Computed values

La<sub>3</sub>Ni<sub>3</sub>Si<sub>7</sub> (001) in Amm2, #38, terminated by a half layer of La over Si and 2 Si / r²SCAN / work function Φ: 2.72 eV
Ag3O4 in P21/c, (11-1) surface, ending in O (out of AgO) over Ag (out of AgO) and O / r²SCAN / work function Φ: 6.17 eV
Ba<sub>2</sub>IrPtIn<sub>4</sub> (001) in Amm2, #38, terminated by Ba over 2 In and Ir / r²SCAN / work function Φ: 2.16 eV
Ge7Si25 in P1, (110) surface, ending in GeSi7 over 8 Si / r²SCAN / work function Φ: 5.08 eV
L12 Ni3Pt in Pm-3m, (100) surface, ending in NiPt over 2 Ni / r²SCAN / work function Φ: 5.26 eV
Y<sub>3</sub>Cu<sub>3</sub>Sb<sub>4</sub> (211) in I-43d, #220, terminated by Sb over Y / r²SCAN / work function Φ: 3.83 eV
Cr<sub>3</sub>Ga (110) in Pm-3n, #223, terminated by a half layer of Ga over 2 Cr / r²SCAN / work function Φ: 4.37 eV
Bi<sub>12</sub>NiO<sub>20</sub> (100) in I23, #197, terminated by 2 O over 4 Bi / r²SCAN / work function Φ: 5.19 eV